Computed values

formula & case & method & remark & log10(δD_s / cm³ s⁻¹) at 100 °C along [$\bar{1}$10], stoichiometric crystal & log10(δD_s / cm³ s⁻¹) at 300 °C along [$\bar{1}$10], stoichiometric crystal & log10(δD_s / cm³ s⁻¹) at 400 °C along [$\bar{1}$10], stoichiometric crystal \\
\hline
molybdenum adatom on the mixed molybdenum–silicon-terminated (110) face of MoSi$_{2}$ in the C11b structure & bulk-terminated surface & r2SCAN + transition-state theory with r2SCAN vibrations & this method missed its lab check on pure metals' adatoms; its lowest form is Mo on Si's site plus Si adatom; uses lower magnetic states in which it wasn't relaxed; this ideal face wouldn't be stable in equilibrium; may not be converged with the cell's size & -61.1 & -43.1 & -38.1 \\